First-principles data

1. Na3SbO3 in #217, (310) facet, outermost layer Na (out of NaO), subsurface O (out of NaO), Sb, Na (out of NaSb), a half-occupied layer of Na2O2, O, Na (out of NaO), Na (out of NaO), O (out of NaO), O (out of NaO) and O, from the bulk band edges: HSE06 hybrid DFT electron affinity (EA) 0.62 eV
2. Al3GaSb4 in #215, (210) facet, outermost layer a half-occupied layer of GaAl, subsurface 2 Sb, from the bulk band edges: HSE06 hybrid DFT electron affinity (EA) 3.87 eV
3. defect chalcopyrite Ga2CdTe4, (001) facet, outermost layer a half-occupied layer of Ga, subsurface 2 Te, from the bulk band edges: HSE06 hybrid DFT electron affinity (EA) 3.45 eV
4. chalcostibite CuSbS2 in Pnma, (102) surface, ending in S over 2 Cu, from the bulk band edges: r2SCAN+rVV10 electron affinity (EA) 4.03 eV [measured: CuSbS2 (Pnma): electron affinity = 3.43 eV (XPS)]
5. SbOCl in #14, (010) facet, outermost layer Sb, subsurface O, from the bulk band edges: HSE06 hybrid DFT electron affinity (EA) 2.68 eV
6. hexagonal Li2O2 in #194, (10-11) facet, outermost layer a half-occupied layer of Li, subsurface Li and O, from the bulk band edges: HSE06 hybrid DFT electron affinity (EA) 0.01 eV
7. YSbF8 in #11, (001) facet, outermost layer a half-occupied layer of F, subsurface a half-occupied layer of F and Sb, from the bulk band edges: r2SCAN meta-GGA electron affinity (EA) 5.35 eV
8. KTe3O6F in #148, (0001) facet, outermost layer K, subsurface 3 O, from the bulk band edges: HSE06 hybrid DFT electron affinity (EA) 1.06 eV
9. Ba2Cu2ThS5 in C2/m, (001) surface, ending in S over Th, from the bulk band edges: HSE06 hybrid DFT electron affinity (EA) 3.23 eV
10. La3NS3 in #62, (101) facet, outermost layer S (out of LaS2), subsurface LaS (out of LaS2) and La, from the bulk band edges: r2SCAN meta-GGA electron affinity (EA) 3.51 eV
11. GaInN2 in #122, (110) facet, outermost layer N, subsurface InGa, from the bulk band edges: r2SCAN meta-GGA electron affinity (EA) 4.85 eV
12. CuSr2TeO6 in #87, (100) facet, outermost layer 2 O, subsurface Sr2CuTeO2, from the bulk band edges: r2SCAN meta-GGA electron affinity (EA) 4.73 eV
13. Ir3LaSi7 in #167, (11-23) facet, outermost layer La, subsurface Si, from the bulk band edges: r2SCAN meta-GGA electron affinity (EA) 2.81 eV
14. Y2SiO5 in #14, (010) facet, outermost layer O, subsurface Y2O2, from the bulk band edges: HSE06 hybrid DFT electron affinity (EA) 1.09 eV
15. BaPtP2O8 in #12, (11-2) facet, outermost layer O, subsurface O and O, from the bulk band edges: HSE06 hybrid DFT electron affinity (EA) 4.57 eV
16. ScFe2F9 in #164, (01-11) facet, outermost layer a half-occupied layer of F, subsurface Fe2ScF6, from the bulk band edges: r2SCAN+U electron affinity (EA) 6.54 eV